Calculated properties

formula; symmetry; system; functional; DOS near E_F (about ±0.4 eV) [states/eV per atom]
BaNiCu2; R3m; neutral Cu vacancy (site 2 of 2), 32-atom cell; r2SCAN+rVV10; 0.570